Calculated properties

HSE06 with spin-orbit coupling gives tetragonal BiSr5S2F9 (P4mm, No. 99) a HSE06+SOC band gap indirectness (E_dir − E_g) of 0.01 eV. r2SCAN+rVV10 gives K4Ag2InAlAs4 (C2/m) a cell volume per atom of 25.7 Å³/atom. r2SCAN, static, by perturbation theory predicts that defect chalcopyrite magnesium gallium selenide has a largest static nonlinear optical coefficient d for parallel polarisations of 28.86 pm/V and a powder average of the second-order non-linear coefficient d at zero frequency of 21.12 pm/V. r²SCAN predicts that orthorhombic Be4Ba3Si4B4O21 (Pmn21, No. 31) has an E_f of -3.02 eV/atom.